Calculated properties

We ran r²SCAN+D4 on ZrSiTe (P4/nmm, No. 129) and found that its ΔEf is -0.91 eV per atom. We ran r2SCAN meta-GGA on CsHfF5 (Pnma, No. 62) and found that its ΔEf is -3.82 eV per atom. We ran r²SCAN+rVV10 on CsSnH3 (R3m) and found that its ΔEf is -0.14 eV per atom. We ran r²SCAN+rVV10 on NaRuP (P4/nmm, No. 129) and found that its ΔEf is -0.66 eV per atom. We ran optB86b-vdW on NaPbSeBr (P4/nmm) and found that its ΔEf is -1.07 eV per atom. When Ba2SeCl2 (P-3m1) is calculated with r²SCAN+rVV10, the ΔEf is -2.74 eV per atom. When Ti2Ta (P6/mmm, No. 191) is calculated with DFT (PBEsol), the ΔEf is 0.08 eV per atom. When Sm3Ta2N6 (I4/mmm) is calculated with r2SCAN meta-GGA, the ΔEf is -1.60 eV per atom. We ran r2SCAN meta-GGA on PdBi2 (Fm-3m, No. 225) and found that its ΔEf is -0.21 eV per atom. We ran r2SCAN meta-GGA on BaGe5 (P6/mmm) and found that its ΔEf is -0.11 eV per atom. When BaAl5 (P6/mmm) is calculated with r2SCAN meta-GGA, the ΔEf is -0.16 eV per atom. When Rb2Sr2W3O12 (C2) is calculated with r2SCAN meta-GGA, the ΔEf is -2.60 eV per atom. When Li4BaBi2Te (P4/mmm, No. 123) is calculated with r²SCAN+rVV10, the ΔEf is -0.93 eV per atom. We ran r²SCAN+U on LaFeO4 (I4_1/amd, No. 141) and found that its ΔEf is -2.17 eV per atom. We ran r2SCAN meta-GGA on Na2SeO4 (Fddd, No. 70) and found that its ΔEf is -1.49 eV per atom. In the lab, Na2SeO4 (Fddd) shows a formation enthalpy of -1.6 eV/atom (298 K). We ran r2SCAN meta-GGA on Na2MgSnS4 (I-4, No. 82) and found that its ΔEf is -1.16 eV per atom. We ran HSE06 hybrid DFT on PbCO3 (R-3c) and found that its ΔEf is -1.38 eV per atom. In the lab, PbCO3 (cerussite, Pnma) shows a formation enthalpy of -702.7 kJ/mol (298 K). We ran r²SCAN+rVV10 on Cs3VTe2S2 (Fmm2) and found that its ΔEf is -1.17 eV per atom. When ScH2I (Cmc21) is calculated with r²SCAN+rVV10, the ΔEf is -0.82 eV per atom. When YAg3Al2 (P6/mmm, No. 191) is calculated with r2SCAN meta-GGA, the ΔEf is -0.27 eV per atom. When CrPTe3 (C2/m, No. 12) is calculated with r²SCAN+rVV10, the ΔEf is -0.15 eV per atom. We ran r2SCAN meta-GGA on KCo2P2 (I4/mmm, No. 139) and found that its ΔEf is -0.58 eV per atom. We ran r2SCAN meta-GGA on Ta2MoH2 (C2/m, No. 12) and found that its ΔEf is -0.15 eV per atom. When Ni7PdZn8 (P4/mmm, No. 123) (nonmagnetic calculation) is calculated with r2SCAN meta-GGA, the ΔEf is -0.28 eV per atom.